DFT results

At the r2SCAN level, AuIn2AgSn in Amm2 (remark: doubtful: it includes the strain energy of another functional's geometry) shows a mixing energy relative to AuIn₂Sn₂ and AuIn₂Ag₂ in the Fmm2 structure of 21.72 meV/atom. According to PET-OMAD-S (machine-learned potential), Sn₃AgIn₄Au₂ in #38 (remark: doubtful: the cell and its end members may not have kept one structure) has a mixing energy relative to AuIn₂Sn₂ and AuIn₂Ag₂ in the Fmm2 structure of 33.42 meV/atom.